Task: estimate the r2SCAN+rVV10 result for the ligand transfer F* + Hacac → acac* + HF, which hands acac to a top Zn atom (originally bonded to 5 F) on (110) ZnF2 (1.65 nm² cell).
Answer: Bader charge of the reacting F atom at the transition state -0.76 e, Bader charge of the reacting H atom at the transition state 0.76 e and Bader charge of the reacting O atom at the transition state -1.25 e